According to ωB97X-D3(BJ), gaseous TiF(NMe2) (name: (dimethylamido)fluorotitanium) has a Ti–F separation of 1.822 Å, a Ti–N separation of 1.893 Å and an angle between the Ti–F and Ti–N bonds of 135 deg.

At the ωB97X-D3(BJ) level, an intermediate in the gas-phase ligand-exchange reaction MoF6 + TiCl4 → MoClF5 + TiCl3F (singlet, with both the old and the new bonds) shows a Ti–F distance (bond formed in the reaction) of 2.02 Å and a Ti–F Mayer BO (bond made in the reaction) of 0.33.